Zn3MgS2Te2 (No. 156) by DFT (r2SCAN) => conduction-band effective mass 0.18 m_0
MoHfCaO6 (No. 149) by LAK => conduction-band effective mass 1.84 m_0
InSc3N4 (No. 166), +2.4% uniaxial strain parallel to [0001] by DFT (PBEsol) => conduction-band effective mass 0.40 m_0
Ge2HfSiN4O2 (P1), +1% uniaxial strain along [010] by DFT (PBE) => conduction-band effective mass 0.44 m_0
Zn2CdMgO4 (No. 38) by vdW-DF-cx => conduction-band effective mass 0.18 m_0
B2NP (Cmm2) by PBE+D3(BJ) => conduction-band effective mass 0.42 m_0
Na3OCl (Pm-3m), +2% biaxial strain in the (111) plane by PBEsol+D3(BJ) => conduction-band effective mass 0.35 m_0
GeO2 (No. 20) by DFT (PBE) => conduction-band effective mass 0.50 m_0